Simulation summary

Q: What does DFT-r2SCAN give for U4Al7Si5 (I4/mmm)?
A: The hyperbolic bandwidth is 0.00 eV and the absorptive part ε$_{2}$ of the interband dielectric function averaged from 800 to 2500 nm is 52.

Task: estimate the DFT-r2SCAN result for Y3Al2Si4 (C2/m).
Answer: hyperbolic bandwidth 0.00 eV and absorptive part ε$_{2}$ of the interband dielectric function averaged from 800 to 2500 nm 44

Task: estimate the DFT-r2SCAN result for ordered ScIn$_{1.5}$Al$_{0.5}$ (#65).
Answer: hyperbolic bandwidth 0.00 eV and absorptive part ε$_{2}$ of the interband dielectric function averaged from 800 to 2500 nm 39

Task: estimate the DFT-r2SCAN result for CuGa (#12).
Answer: hyperbolic bandwidth 0.00 eV and absorptive part ε$_{2}$ of the interband dielectric function averaged from 800 to 2500 nm 42

Task: estimate the DFT-r2SCAN result for ordered Mg$_{0.5}$Zn$_{0.5}$Rh$_{2}$Al (#123).
Answer: hyperbolic bandwidth 0.00 eV and absorptive part ε$_{2}$ of the interband dielectric function averaged from 800 to 2500 nm 17

Task: estimate the DFT-r2SCAN result for Mg$_{3}$Pd$_{2}$Sn$_{3}$ (#63).
Answer: hyperbolic bandwidth 0.00 eV and absorptive part ε$_{2}$ of the interband dielectric function averaged from 800 to 2500 nm 31

Task: estimate the DFT-r2SCAN result for BaPd$_{2}$In$_{9}$ (#191).
Answer: hyperbolic bandwidth 0.00 eV and absorptive part ε$_{2}$ of the interband dielectric function averaged from 800 to 2500 nm 64

Task: estimate the DFT-r2SCAN result for Zr$_{2}$MnZn (#123).
Answer: hyperbolic bandwidth 0.00 eV and absorptive part ε$_{2}$ of the interband dielectric function averaged from 800 to 2500 nm 32

Task: estimate the r2SCAN+rVV10 result for La$_{8}$P$_{3}$Se$_{5}$ (#166).
Answer: hyperbolic bandwidth 0.00 eV and absorptive part ε$_{2}$ of the interband dielectric function averaged from 800 to 2500 nm 6.8

Task: estimate the DFT-r2SCAN result for Y$_{3}$Ni$_{3}$Zn$_{8}$ (#71).
Answer: hyperbolic bandwidth 0.00 eV and absorptive part ε$_{2}$ of the interband dielectric function averaged from 800 to 2500 nm 51

Task: estimate the DFT-r2SCAN result for Ca2Rh2Ge (Fdd2).
Answer: hyperbolic bandwidth 0.00 eV and absorptive part ε$_{2}$ of the interband dielectric function averaged from 800 to 2500 nm 29

Task: estimate the DFT-r2SCAN result for Mg2Cu3Ge (R-3m).
Answer: hyperbolic bandwidth 0.00 eV and absorptive part ε$_{2}$ of the interband dielectric function averaged from 800 to 2500 nm 45

Task: estimate the DFT-r2SCAN result for Y2Ag2Al (Immm).
Answer: hyperbolic bandwidth 0.00 eV and absorptive part ε$_{2}$ of the interband dielectric function averaged from 800 to 2500 nm 40

Task: estimate the DFT-r2SCAN result for Ba2PdPt4Ge3 (P-4m2).
Answer: hyperbolic bandwidth 0.00 eV and absorptive part ε$_{2}$ of the interband dielectric function averaged from 800 to 2500 nm 32

Task: estimate the DFT-r2SCAN result for Ca$_{6}$Zn$_{5}$Ge (#65).
Answer: hyperbolic bandwidth 0.00 eV and absorptive part ε$_{2}$ of the interband dielectric function averaged from 800 to 2500 nm 28

Q: What does DFT-r2SCAN give for Ca$_{2}$Cu$_{2}$Ge (#15)?
A: The hyperbolic bandwidth is 0.00 eV and the absorptive part ε$_{2}$ of the interband dielectric function averaged from 800 to 2500 nm is 38.

Q: What does DFT-r2SCAN give for Ag$_{3}$Zn$_{2}$Al$_{3}$ (#2)?
A: The hyperbolic bandwidth is 0.00 eV and the absorptive part ε$_{2}$ of the interband dielectric function averaged from 800 to 2500 nm is 61.

Q: What does r2SCAN+rVV10 give for CaInBi$_{4}$ (#63)?
A: The hyperbolic bandwidth is 0.00 eV and the absorptive part ε$_{2}$ of the interband dielectric function averaged from 800 to 2500 nm is 61.

Q: What does DFT-r2SCAN give for Au5GeBi2 (Cm)?
A: The hyperbolic bandwidth is 0.00 eV and the absorptive part ε$_{2}$ of the interband dielectric function averaged from 800 to 2500 nm is 61.

Q: What does DFT-r2SCAN give for TiTa$_{3}$Nb$_{3}$ (#11)?
A: The hyperbolic bandwidth is 0.00 eV and the absorptive part ε$_{2}$ of the interband dielectric function averaged from 800 to 2500 nm is 35.

Task: estimate the DFT-r2SCAN result for BaPd$_{2}$GeSb (#129).
Answer: hyperbolic bandwidth 0.00 eV and absorptive part ε$_{2}$ of the interband dielectric function averaged from 800 to 2500 nm 30

Task: estimate the DFT-r2SCAN result for La$_{2}$PtGa$_{7}$ (#115).
Answer: hyperbolic bandwidth 0.00 eV and absorptive part ε$_{2}$ of the interband dielectric function averaged from 800 to 2500 nm 47

Q: What does DFT-r2SCAN give for ScIrAl (Pnma)?
A: The hyperbolic bandwidth is 0.00 eV and the absorptive part ε$_{2}$ of the interband dielectric function averaged from 800 to 2500 nm is 39.

Task: estimate the DFT-r2SCAN result for MgIn$_{11}$ (#123).
Answer: hyperbolic bandwidth 0.00 eV and absorptive part ε$_{2}$ of the interband dielectric function averaged from 800 to 2500 nm 72